Simulation summary

Calculations on a 2D form of PbAt₂ (two layers, parallel, At over a deeper At) with r2SCAN+rVV10 yield a computed min. direct gap of 2.248 eV.
With PBEsol+D3(BJ), we obtain for a sheet of GaAlSeS (two layers, turned 180°, Se over Se) a computed min. direct gap of 2.072 eV.
With HISS+SOC, we obtain for a 2D form of LuOBr (two layers, parallel, Br over Br) a computed min. direct gap of 5.530 eV.
With HSE12s, we obtain for a sheet of ZnSnO3 (two layers, parallel, O over Zn) a computed min. direct gap of 0.502 eV.
Calculations on a 2D form of SiP (two layers, turned 180°, P over Si) with LDA yield a computed min. direct gap of 1.829 eV.
Calculations on a 2D form of LaFI₂ (two layers, parallel, I over I) with HSE06+D3 yield a computed min. direct gap of 3.767 eV and an interlayer binding energy Eb of the two sheets of 0.102 J/m^2.
Calculations on a 2D form of tin mercury selenide SnHgSe₂ (two layers, turned 180°, Se over Sn) with HSE06+D3(BJ) yield a computed min. direct gap of 0.320 eV.
Calculations on a 2D form of magnesium gallium sulfide Mg₂Ga₂S₅ (two layers, turned 180°, S over S) with rVV10 yield a computed min. direct gap of 1.083 eV.
With MS-B86bl, we obtain for a 2D form of BSe (two layers, turned 180°, Se over B) a computed min. direct gap of 3.417 eV.
Calculations on a sheet of SrH2S2 (two layers, turned 180°, H over H) with HSE06+D3 yield a computed min. direct gap of 4.790 eV and an interlayer binding energy Eb of the two sheets of 0.051 J/m^2.
Calculations on a sheet of In2SeS (two layers, parallel, S over In) with r2SCAN+D3(BJ) yield a computed min. direct gap of 1.657 eV.
With r2SCAN+rVV10, we obtain for a 2D form of calcium indium sulfide Ca₂In₂S₅ (two layers, parallel, S over S) a computed min. direct gap of 1.222 eV.
Calculations on a sheet of Te2As2S (two layers, parallel, Te over As) with rVV10 yield a computed min. direct gap of 0.914 eV.
With HSE12s, we obtain for a 2D form of CaTlSCl (two layers, parallel, Tl over Cl) a computed min. direct gap of 1.811 eV.
With rev-vdW-DF2, we obtain for a 2D form of Po₃Bi₂ (two layers, parallel, Po over a deeper Po) (remark: doubtful: the gap is so narrow that the bands may be crossed or inverted) a computed min. direct gap of 0.383 eV.